Computed values

Ba2Fe6O11 in Pnnm by r²SCAN+U shifted to the HSE06 gap => RI at 589 nm (along a) 2.11, n (E ∥ b, λ = 589 nm) 2.10, index of refraction along c at a wavelength of 589 nm 2.12
Sc₃Zn₄Si₂ in No. 189 by r2SCAN => formation energy from the elements -0.61 eV per atom
Na₂Ce₂CrS₆ in No. 12 by r2SCAN => V/N 24.1 Å3/atom
Ca₂Cu₃AgAs₄ in No. 115 by r2SCAN => ε1 at 633 nm 7.7, imaginary relative permittivity (2nk) at 633 nm 5.3
Pd₅Cu₂Sn in No. 139 by r2SCAN => main component Vzz of the EFG tensor at Cu 1.68 ×10²¹ V/m², EFG asymmetry parameter η at the Cu site 0.55, absolute value of eQV_zz/h at the copper nucleus 8.95 MHz, highest ν_NQR(Cu) 4.69 MHz, main component Vzz of the EFG tensor at Sn -1.16 ×10²¹ V/m², EFG asymmetry parameter η at the Sn site 0.00
Y₄PdPt₃ in No. 6 by r2SCAN (remark: metallic, and in good metals electrons carry most of the heat) => K/G 3.13, compressional wave velocity 3.91 km s⁻¹, S-wave velocity VS 1.85 km s⁻¹, mean acoustic wave velocity 2.08 km s⁻¹, Debye temperature 221 K, theoretical minimum κL 0.54 W/(m·K)
SrPdAu in C2/m by r2SCAN => R at λ = 450 nm 43 %, R at λ = 550 nm 46 %, R at λ = 633 nm 46 %, R at λ = 650 nm 46 %
Ti₂Pd₃Al in No. 65 by r2SCAN => Bader partial charge averaged over Ti sites 1.31 e, Bader partial charge averaged over Pd sites -1.50 e, Bader partial charge averaged over Al sites 1.89 e
Sc2W3Si4 in P21/c by r2SCAN => Bader partial charge averaged over Sc sites 1.52 e, Bader partial charge averaged over W sites 0.08 e, Bader partial charge averaged over Si sites -0.82 e
Cs2KF3 in Immm by r2SCAN => n-type DOS effective mass 0.45 m0, conduction band effective density of states Nc at 300 K 7.7e+18 per cm³, splitting between the lowest and second-lowest conduction bands 0.92 eV, hole effective mass mp* 2.4 m0, DOS effective mass m*_DOS (holes) 9.5 m0, effective density of states in the valence band at 300 K 7.3e+20 per cm³
Na₃Ba₃As₂P in No. 189 by r²SCAN+rVV10 => absolute value of eQV_zz/h at the barium nucleus 59.8 MHz, highest ν_NQR(Ba) 29.9 MHz, main component Vzz of the EFG tensor at As -4.06 ×10²¹ V/m², EFG asymmetry parameter η at the As site 0.00, absolute value of eQV_zz/h at the arsenic nucleus 30.5 MHz, highest ν_NQR(As) 15.2 MHz
CsMnTiOF₅ in No. 74 by r²SCAN+U => energy above the convex hull 22 meV atom⁻¹, density 3.95 g cm⁻³
Cs₂CdSnBr₆ in No. 225 by HSE06 => computed bandgap 1.83 eV
KAmO₄ in No. 15 by r2SCAN => absolute local spin moment on Am including SOC 1.97 μB, absolute local spin moment on O including SOC 0.15 μB
YZrGe in No. 129 by r2SCAN => bare plasma frequency ωpl 2.88 eV, rms band velocity at the Fermi level 3.33 ×10⁵ m/s, ρ0λ product 21.2 ×10⁻¹⁶ Ω m², lowest plasma frequency ωp 1.83 eV, largest intraband plasma frequency 3.29 eV, ρλ product along the best axis 16.8 ×10⁻¹⁶ Ω m²
K2NiF4-type Rb₂MgF₄ by HSE06 => computed bandgap 8.60 eV